First-principles data

Formula	Symmetry	System	Theory	Remark	Result
PZT 50/50	P4mm	face: (1 1 0)	a search for surface states (r²SCAN)	may differ on a face or cut of like energy	calculated part of the gap that surface states fill 0.00 eV; calculated reach of filled surface states into the gap 0.00 eV; calculated reach of empty surface states into the gap 0.00 eV
YAl3O6	C2/c	-	Boltzmann equation in r²SCAN	-	share of the lattice thermal conductivity that is tunnelling between modes at 300 K by the Boltzmann equation in r2SCAN 7.96 %; ratio of the lattice thermal conductivity in r2SCAN at 300 K in the best direction to that in the worst 1.34; lattice thermal conductivity in r2SCAN at 300 K in the worst direction 7.39 W/(m K); mean width of the phonons, as a share of their frequency, in r2SCAN at 300 K 1.5 %; mean lattice thermal conductivity at 300 K by the Boltzmann equation in r2SCAN 8.30 W/(m K)
MnFe5Al6	Cmmm	-	r²SCAN	-	density 5.30 g/cm³; energy above competing phases -9 meV/atom; cohesive energy 4.28 eV/atom; states at Fermi level 0.35 per eV per atom
TiFeSb	F-43m	-	r²SCAN	-	volume 18.0 Å³/atom
InGa7Bi8	F-43m	-	Boltzmann equation in r²SCAN+rVV10	-	mean width of the phonons, as a share of their frequency, at 300 K by the Boltzmann equation in r2SCAN 0.69 %
NaSrP	P-62m	temperature: 300, bands: hse06, carriers: electrons, doping: 19	AMSET (r²SCAN's bands fitted to HSE06's, without spin-orbit coupling)	-	mobility of electrons at 300 K by AMSET 130 cm²/(V s); mobility of electrons at 300 K by AMSET along the second-best axis 105 cm²/(V s); share of polar phonons in the pure crystal's scattering of electrons at 300 K 99 %; rate at which polar phonons scatter electrons in the pure crystal at 300 K 59.0 per ps; mobility with 10¹⁹ electrons per cm³ at 300 K by AMSET 161 cm²/(V s); conductivity with 10¹⁹ electrons per cm³ at 300 K by AMSET 258 S/cm
Tl2MnSnSe4	I-42m	(110) slab	r²SCAN	-	surface energy 0.15 J/m2
strontium ferrate(VI)	I41/a	-	r²SCAN	-	largest atomic moment 1.27 μB; magnetisation 0.00 T; lead of parallel spins over the best other order -10 meV per magnetic atom
stannite copper zinc silicon selenide	-	-	Boltzmann equation in r²SCAN	-	share of the lattice thermal conductivity that is tunnelling between modes at 300 K by the Boltzmann equation in r2SCAN 2.00 %; ratio of the best direction's lattice thermal conductivity to the worst's at 300 K by the Boltzmann equation in r2SCAN 1.11; lattice thermal conductivity in its worst direction at 300 K by the Boltzmann equation in r2SCAN 5.26 W/(m K); mean width of the phonons, as a share of their frequency, at 300 K by the Boltzmann equation in r2SCAN 2.20 %; mean lattice thermal conductivity in r2SCAN at 300 K 5.65 W/(m K)
Sr5Ti5O13	P-1	double counting: fixed, bands: r2scan, kelvin: 600	r²SCAN+DMFT at 600 K with a fixed double counting, paramagnetic, with an assumed rate for phonons	with mostly assumed scattering	paramagnet's resistivity at 600 K by DMFT 239 μΩ cm; paramagnet's Seebeck coefficient at 600 K by DMFT -38.1 μV/K
ZrTi3N	Cmcm	-	r²SCAN	-	width of the hyperbolic range of photon energy 0.00 eV; chroma C* 3; lightness L* 80; redness a* 1; yellowness b* 3; least plasma energy over polarisations 2.07 eV
Tm5S7	C2/m	-	r²SCAN+rVV10	-	width of the clear window above the lowest plasmon 0.17 eV; width of the hyperbolic range of photon energy 0.59 eV; chroma C* 9; lightness L* 46; redness a* 2; yellowness b* -8
SrCoRuO5	C2/c	-	r²SCAN+U	-	largest atomic moment 2.71 μB; magnetisation 0.11 T; lead of parallel spins over the best other order -254 meV per magnetic atom
ScHfGe4	Amm2	-	linear response in r²SCAN	-	electron-phonon coupling λ 0.32
2H-tungsten disulfide	P63/mmc	-	full matrix elements in PBEsol, on HSE06's bands	-	electron mobility from full matrix elements 230 cm²/(V s)
defect chalcopyrite zinc aluminum selenide	-	(100) slab	r²SCAN+rVV10	-	surface energy 0.71 J/m2